DFT results

DFT-r2SCAN run on monoclinic Ag4Sb [C2/m] finished: average of the 12 shortest interatomic distances from the Sb site = 3.010 angstrom
DFT-r2SCAN run on Au4AgSb [C2/m] finished: average of the 12 shortest interatomic distances from the Sb site = 3.013 angstrom